Task: estimate the PET-OMAD-S (machine-learned potential) result for an Al₃PN₂(110) slab [Cmc2₁] (10.1 Å film).
Answer: surface energy per unit area 1.35 J m-2

Q: What does vdW-DF-C09 give for an ordered Sc₀.₆In₀.₄N(110) slab [I4/mmm] (9.1 Å film)?
A: The ionization energy is 4.11 eV.